Computed values

cubic Ra₂BiAlO₆ in Fm-3m
functional: DFT (r2SCAN)
ρ: 9.27 g cm⁻³
signed distance to the hull of all other phases (positive above): 87 meV per atom
cohesion energy: 4.91 eV atom⁻¹

aragonite CaCO₃ in Pnma
functional: an optimally tuned hybrid
calculated band gap: 8.28 eV

monoclinic Tl₄TiO₄ in C2/m
functional: DFT (r2SCAN)
E_form: -1.58 eV atom⁻¹

monoclinic BaSb₂ in P2₁/c
functional: DFT (r2SCAN)
calculated E_g^dir: 0.61 eV

orthorhombic MgAl₂TiO₆ in Pna2₁
functional: DFT (r2SCAN)
ρ: 3.73 g cm⁻³
signed distance to the hull of all other phases (positive above): 10 meV per atom
cohesion energy: 6.33 eV atom⁻¹

orthorhombic CuNi₄Se₅ in Cmc2₁
functional: r2SCAN+rVV10
magnetic moment per atom: 0.00 μB per atom

orthorhombic Cu₇O₃ in Cmce
functional: DFT (r2SCAN)
volume: 12.4 Å³ per atom

orthorhombic NiP in Cmc2₁, (311) slab, treated as non-magnetic
functional: DFT (r2SCAN)
γ_surf: 1.10 J/m^2

triclinic YScO₂(O₂) in P-1
functional: DFT (r2SCAN)
E_form: -3.17 eV atom⁻¹

orthorhombic Ca₂Y₂O₅ in Pnma
functional: DFT (r2SCAN)
ρ: 4.41 g cm⁻³
signed distance to the hull of all other phases (positive above): 66 meV per atom
cohesion energy: 6.47 eV atom⁻¹

tetragonal ZnTiN₂ in P-4m2
functional: DFT (r2SCAN)
ρ: 4.92 g cm⁻³
signed distance to the hull of all other phases (positive above): 22 meV per atom
cohesion energy: 4.98 eV atom⁻¹

SrIrIn in P4/nmm
functional: DFT (r2SCAN)
magnetic moment per atom: 0.00 μB per atom